Simulation summary

Formula	System	Theory	Remark	O 1s XPS binding energy shift (initial-state approximation) referenced to the mean of all O sites in the defect-free film [eV]	Defect-induced initial-state shift in the O 1s binding energy of the same atom [eV]
low-density amorphous InGaZnO$_4$ (5.24 g/cm³)	O atom (bonded to 2 Ga and 1 Zn; 3.33 Å from the defect) at interstitial H (charge +1; as a hydroxyl; nearest metals Ga at 2.4 Å, Zn at 2.7 Å, Zn at 2.9 Å, Zn at 2.9 Å and Ga at 3.1 Å)	r2SCAN meta-GGA	not checked against measurements; a learned potential made the glass; without the cell's charged background, about 0.2 eV higher per unit of positive charge; with the core hole its sign may differ	0.07	0.05